Computed values

r²SCAN predicts that the Be_Ga–As_N center in GaN (charge +1, Cs symmetry, local vibrational mode: the 7th highest of 7, in a phonon gap) (remark: its lab check passed, but had no case like this; the structure may be metastable in r2SCAN; the structure changed as it relaxed) has an isotope shift of the harmonic wavenumber (¹⁵N in place of ¹⁴N at an N 1.71 Å from the defect's Be) of -4.1 cm-1.